{"compound": "bare W(110) versus amorphous SiO2 with 4.1 OH per nm²", "system": "initial uptake of (cyclopentadienyl)tris(dimethylamido)hafnium after the inhibitor benzenethiol (100 Pa; a layer with a one-molecule gap in each cell wherever it stays), precursor at 10 Pa", "method": "transition-state theory on r2SCAN+rVV10 (no better than guessing on published processes)", "remark": "this method missed its lab check on sticking probabilities; first steps on ideal surfaces, not a film's selectivity; one patch of a glass that a learned potential made; the slab has a lower form; this approach missed its lab check on selectivity; uptake on W(110) may be too high", "log10 of the uptake rate on W(110) over that on SiO2 (150 °C)": 0.0, "log10 of the uptake rate on W(110) over that on SiO2 (250 °C)": -0.4, "log10 of the uptake rate on W(110) over that on SiO2 (350 °C)": -1.9}